{"compound": "O-vacancy defect near the SiO2/Si0.5Ge0.5(001) interface, Si0.5Ge0.5 strain-free", "system": "0.0 Å into the amorphous SiO2 from interface 1, at a site bonded to 2 Si", "method": "r2SCAN", "remark": "one site in one model; shallow levels aren't counted", "stable charge across the gap of Si0.5Ge0.5 [e]": 0.00}